Computed values

* Nd3Ga (Pm-3m, No. 221): r2SCAN meta-GGA position of the reflectivity dip 390 nm, reflectivity at the bottom of the spectral dip 46 %
* C30H30N2O16Y2 (P-1, No. 2): r²SCAN+rVV10 elastic modulus c11 48.5 GPa, elastic modulus c12 21.6 GPa, elastic modulus c13 26.6 GPa, elastic modulus c22 62.6 GPa, elastic modulus c23 13.0 GPa, elastic modulus c33 24.0 GPa